DFT results

ordered Hf$_{0.75}$Ti$_{0.25}$Au [Fmm2] by MACE-MPA-0 (machine-learned potential) (remark: doubtful: the cell and its end members may not have kept one structure) → mixing energy relative to TiAu and HfAu in the Pmma structure 4.891 meV per atom